yttrium gold oxide Y2AuO2 in I4/mmm, No. 139 / PBEsol (remark: without LO-TO splitting) / highest phonon wavenumber at q = 0 (without LO–TO splitting): 537 1/cm
stannite SnCdCu2Se4, uniaxially strained by +3% along [001] / PBEsol (remark: without LO-TO splitting) / highest phonon wavenumber at q = 0 (without LO–TO splitting): 222 1/cm
TiCr5 in C2/m, on the lattice of TiV5 / MACE-MPA-0 (machine-learned potential) (remark: without LO-TO splitting) / highest phonon wavenumber at q = 0 (without LO–TO splitting): 233 1/cm
CuBi2MnO6 in C2/m / PET-OMat-S (machine-learned potential) (remark: not the ground state; without LO-TO splitting) / highest phonon wavenumber at q = 0 (without LO–TO splitting): 565 1/cm